Computed values

half-Heusler TaCoSn, Mo atom occupying a Ta lattice site (MoTa), 1 in 8 by DFT-HSE06 -> calculated widest band gap in the vicinity of the Fermi level 1.375 eV, calculated electronic gap between occupied and empty levels 0.000 eV